crystal & symmetry & system & method & mean outward relaxation of the nearest neighbours around the defect [Å] & maximum displacement of a host atom from its unrelaxed position [Å] \\
\hline
Au2Al & Cmc21 & neutral vacant Au site (10-fold site), periodic cell with 36 atoms & DFT-r2SCAN & -0.058 & 0.265 \\